Computed values

Au3Cu4PdSn4 (Amm2); GGA-PBEsol; cell length a: 5.681 Å; b lattice parameter: 5.675 Å; unit-cell parameter c: 12.91 Å; theoretical density: 11.38 g/cm³; average nearest-neighbour interatomic distance: 2.653 Å; d_min(Sn–first shell): 2.662 Å
C4VZr5 (P-3m1); GGA-PBEsol; theoretical density: 6.325 g/cm³; average nearest-neighbour interatomic distance: 2.218 Å; cell length a: 3.246 Å; unit-cell parameter c: 15.97 Å; average Zr-site bond length (first coordination sphere): 2.256 Å